First-principles data

Calculations on an oxygen interstitial defect in RuAl (space group Pm3̄m, No. 221) (energetically preferred site, O with 2 Al and 4 Ru neighbors, referenced to O₂ gas) with r²SCAN+rVV10 on rescaled r²SCAN geometries (remark: not checked against measurements) yield a solution energy without ZPE correction of -1.09 eV and a ZPE-corrected solution energy (ZPE from r2SCAN) of -1.05 eV.
With scalar-relativistic r²SCAN, we obtain for an isolated pair of neutral Al and Se atoms (lowest electronic state found, classical scattering by the repulsive part of the potential, Al striking Se at rest, by laboratory energy) (remark: not checked against measurements) a S_n(E = 134 eV) of 169 eV Å² and a S_n(E = 402 eV) of 288 eV Å².
Calculations on monoclinic P21/c HfO₂ with 3.12% cation-site Ca doping and 1.56% of O sites vacant for charge compensation (coherent with the (001) plane of the polar phase at +1% biaxial strain, in its own most stable orientation, one SQS supercell (Hf₃₁CaO₆₃)) with GGA-PBEsol (remark: not checked against measurements) yield an energy referenced to the polar Pca21 film of -52.2 meV per formula unit.
With ωB97M-V//r²SCAN+rVV10, we obtain for AsH3 adsorbed on Cl-terminated Si(100)-(2×1), one Cl per surface dimer atom (in-plane cell area 1.18 nm²) (remark: not checked against measurements) a non-dissociative adsorption energy (negative if bound) of -0.17 eV.
Calculations on the ligand transfer F* + SiHCl(CH3)2 → Cl* + SiHF(CH3)2, which hands Cl to a top Hf atom (originally bonded to 5 F and 3 O) on fluorinated monoclinic HfO2(-111), with 18.3 F per nm² (1.31 nm² cell) with r²SCAN+rVV10 (remark: this method missed its lab check on barriers; a lower path may exist; the starting site has a lower form; the surface is metastable, as it has a lower form) yield an E(TS) − E(adsorbed state) of 1.68 eV, an E_TS relative to the separated reactants of 1.02 eV and a reverse reaction barrier with the products still adsorbed of 0.53 eV.
Calculations on Ga on C's site in C (space group Fd-3m) (charge -1, no free-carrier scattering, 1e20 defects/cm³) with r²SCAN + T-matrix and Boltzmann transport (remark: this method missed its lab check on dopants that give free carriers) yield a mean phonon relaxation rate due to defect scattering at 4 THz of 1.7 ns⁻¹, a mean phonon relaxation rate due to defect scattering at 6 THz of 20 ns⁻¹, a mean phonon relaxation rate due to defect scattering at 8 THz of 520 ns⁻¹, a mean phonon relaxation rate due to defect scattering at 12 THz of 96 ns⁻¹, a mean phonon relaxation rate due to defect scattering at 16 THz of 99 ns⁻¹ and a mean phonon relaxation rate due to defect scattering at 24 THz of 99 ns⁻¹.
With ωB97X-D3(BJ), we obtain for the transition state of the gas-phase ligand exchange RhCp(CO)2 + AlCl3 → RhCl(CO)2 + AlCpCl2 (step 1 of 2 on the singlet surface) a r(Rh–C) of the scissile bond of 2.22 Å, a Mayer bond index of the Rh-C bond that the reaction cleaves of 1.19, a r(Al–Cl) of the scissile bond of 2.16 Å, a Mayer bond index of the Al-Cl bond that the reaction cleaves of 0.88, a d(Rh–Cl) for the bond formed by the reaction of 2.88 Å and a Mayer bond order of the new Rh–Cl bond made by the reaction of 0.26.
Calculations on a substitutional zirconium atom in ferrite (Fe) with RPBE yield a site-projected magnetic moment at the solute, μ_solute of -0.4 Bohr magnetons and a ΔM_tot (defective minus pristine cell) of -3.4 Bohr magnetons.
Calculations on 2L-WSe₂ on 1L-MoSe₂ (AbA CaC AcA stacking, lettered from the bottom) (anion positions in capital letters, lowest plane first, strained to remove the lattice mismatch) with optB86b-vdW (remark: not checked against measurements) yield an interlayer distance between the facing atomic planes of layers 1 and 2 from the bottom of 3.179 Å and an interlayer distance between the facing atomic planes of layers 2 and 3 from the bottom of 3.187 Å.
Calculations on one Ni atom on free-standing pristine monolayer 1H-WSe2, at 4% biaxial tension (at the transition state for passing through) with r²SCAN+rVV10 yield an energy required to deform the sheet of 1.73 eV.
With PBEsol + Landauer transport, we obtain for C11b-MoSi₂ (212) twin (remark: the same calculation in r2SCAN missed its lab check on pure metals' clean boundaries; sensitive to the cell, as the crystal has few channels) a resistance-area product of 11.2 fΩ m², a mean electron reflection probability of 60.6 % and a ballistic Landauer conductance per unit area of 0.05402 ×10¹⁵ S/m².
With RPBE//rev-vdW-DF2, we obtain for the reaction CH2CHCH2* → CH2CHCH* + H* on Mo(110) an activation barrier relative to the adsorbed reactant of 0.57 eV.